Computed values

Calculations on the sodium yttrium scandium selenide Na2YScSe4 in P2/m with r2SCAN+D3(BJ) (remark: doubtful: it includes the strain energy of another functional's geometry) yield an E_form of -1.94 eV atom⁻¹. Calculations on the Sc-Ni-Al compound Sc2NiAl in Pmm2 with HSE yield an E_form of -0.48 eV atom⁻¹. With HSE06+D3(BJ), we obtain for SOI2 in P21/m an E_form of -0.48 eV atom⁻¹. Calculations on the silver copper sulfide Ag3CuS2 in R-3m with DFT-LDA (remark: doubtful: it includes the strain energy of another functional's geometry) yield an E_form of 0.02 eV atom⁻¹. With HSE, we obtain for AlNb4SiN2 in P-6m2 (remark: doubtful: it includes the strain energy of another functional's geometry) an E_form of -0.77 eV atom⁻¹. Calculations on the silver cadmium indium sulfide AgCd2InS4 in I-42m with HSE yield an E_form of -0.68 eV atom⁻¹. With GGA-PBEsol, we obtain for CaLaIrZn in Amm2 an E_form of -0.44 eV atom⁻¹. With SevenNet-l3i5 (machine-learned potential), we obtain for AgAsF4 in P4/mmm an E_form of -1.58 eV atom⁻¹. Calculations on the Ba-Au-In compound BaAu2In2 in I4/mmm with r²SCAN yield an E_form of -0.65 eV atom⁻¹. Calculations on Ag2GeSe2Te in Imm2 with GGA-PBEsol yield an E_form of -0.11 eV atom⁻¹. With PET-OMat-S (machine-learned potential), we obtain for Co2NiSiGe in P-6m2 an E_form of -0.27 eV atom⁻¹. With AM05, we obtain for TaTiGe2Si2 in C2/m (remark: doubtful: it includes the strain energy of another functional's geometry) an E_form of -0.41 eV atom⁻¹. With DFT-LDA, we obtain for ZnPS3 in R-3 an E_form of -0.52 eV atom⁻¹. With SevenNet-0 (machine-learned potential), we obtain for Ni3PtGe2Si2 in Amm2 an E_form of -0.35 eV atom⁻¹. With HSE, we obtain for the cesium gallium iodide Cs4GaI5 in I4 (remark: doubtful: it includes the strain energy of another functional's geometry) an E_form of -1.48 eV atom⁻¹. With HSE, we obtain for Ga3In2N3As2 in R3m an E_form of 0.01 eV atom⁻¹.